GGA-PBEsol predicts that the band of the symmetric C-H stretch of CH3 bonded to N (mixed with the C-H stretch of CH2 bonded to C and N; one mode per cell) at the reacting site after the step N-H* + Hf(NEtMe)4 → N-Hf(NEtMe)3* + HNEtMe on (0001) surface of β-Si3N4 bearing 6.0 NH2 and 6.0 NH per square nanometer (1.5 nm² cell) (remark: not checked against measurements; the product may have lower forms) has an integrated IR absorption intensity per cell, polarised along the surface normal of 83 km/mol.
GGA-PBEsol predicts that the band of the bend of OH bonded to Si (the higher in wavenumber of 2 such; one mode per cell) at the reacting site before the step O-SiHCl2* + H2O → O-SiHCl(OH)* + HCl (earlier: SiHCl3 binds at O-H and loses Cl as HCl) on amorphous SiO2 with 4.1 OH per nm² (1.5 nm² cell) (remark: not checked against measurements; one small patch, and a learned potential made the glass) has an integrated IR absorption intensity per cell, polarised along the surface normal of 25 km/mol.
r2SCAN+rVV10 gives the band of the antisymmetric deformation of CH3 bonded to Si (2 modes per cell) at the reacting site after the step SiH3CH3(g) → SiH2CH3* + H* (at an adatom and the nearest rest atom (bare Si and bare Si)) on clean Si(111)-2×2 with adatoms (1.5 nm² cell) (remark: not checked against measurements; this method's intensities are noisy on Si and Ge, and weak ones by twofold or more; the product may have lower forms) an integrated IR absorption intensity per cell, polarised along the surface normal of 0.5 km/mol.